Simulation summary

crystal & system & functional & remark & energy change of the surface reaction, each species adsorbed on its own [eV] \\
\hline
N₂H₄(a) → NH₂NH(a) + H(a) on the Ru(0001) surface with a preadsorbed oxygen density of 11.8 atoms/nm² & slab cell with a surface area of 1.02 nm² & rev-vdW-DF2 & not checked against measurements & 0.09 \\
reaction MoCp(CO)2(NO)* + O* → MoCp(CO)(NO)* + CO2* on Mo(110) & - & r2SCAN+rVV10//rev-vdW-DF2 & this method puts whole depositions too far uphill & 1.43 \\